Calculated properties

formula & functional & remark & result \\
\hline
vacancy of Cl in free-standing monolayer ZrNCl (β) & rev-vdW-DF2 & - & equilibrium charge state at midgap 1 e \\
Ta_Mo point defect in suspended monolayer 2H-MoS2 & HSE06 & - & equilibrium charge state at midgap -1 e; highest stable charge state 0.00 e; lower limit of the stable charge-state range -1 e \\
OH on Se's site in free-standing monolayer PdSe2 (pentagonal) & rev-vdW-DF2 & - & equilibrium charge state at midgap 0.00 e \\
Hf_Mo with an adjacent Se vacancy in freestanding single-layer 2H-MoSe2 & r2SCAN+rVV10 & - & equilibrium charge state at midgap -1 e \\
adsorbed O atom on an isolated WSe2 monolayer (2H polytype) with both in-plane lattice constants expanded by 2% & rev-vdW-DF2 & - & equilibrium charge state at midgap 0.00 e \\
Ge on In's site beside a vacancy of Se in free-standing monolayer InSe & r2SCAN+rVV10 & - & equilibrium charge state at midgap 0.00 e \\
in-layer Ni interstitial defect in free-standing ML 2H-MoTe2 & HSE06 & a charge is only barely stable & equilibrium charge state at midgap 0.00 e; highest stable charge state 1 e; lower limit of the stable charge-state range -1 e \\
a vacancy of S beside a vacancy of S in the same plane in free-standing monolayer GaS & rev-vdW-DF2 & - & equilibrium charge state at midgap 0.00 e \\
O on As's site in free-standing monolayer arsenene (buckled honeycomb) & rev-vdW-DF2 & - & equilibrium charge state at midgap 0.00 e \\
substitutional Fe on the Hf site in freestanding 1T-HfS2 monolayer & r2SCAN+rVV10 & - & equilibrium charge state at midgap -1 e \\
Ti interstitial within a freestanding 1T-PtSe2 monolayer & r2SCAN+rVV10 & - & equilibrium charge state at midgap 0.00 e \\
substitutional Al on the N site (Al_N) in freestanding monolayer h-BN & r2SCAN+rVV10 & a further charge may be stable & equilibrium charge state at midgap 0.00 e \\
O adatom on free-standing monolayer WSi2N4 & rev-vdW-DF2 & - & equilibrium charge state at midgap -1 e \\
isolated Ni adatom on an unsupported 1T-SnSe2 monolayer & HSE06 & - & equilibrium charge state at midgap 1 e; highest stable charge state 1 e; lower limit of the stable charge-state range 0.00 e \\
adsorbed S atom on an isolated WS2 monolayer (2H polytype) with both in-plane lattice constants expanded by 4% & HSE06 & - & equilibrium charge state at midgap 0.00 e; only stable defect charge 0.00 e \\
substitutional O on the S site in freestanding 1T-ZrS2 monolayer & HSE06 & - & equilibrium charge state at midgap 0.00 e; only stable defect charge 0.00 e \\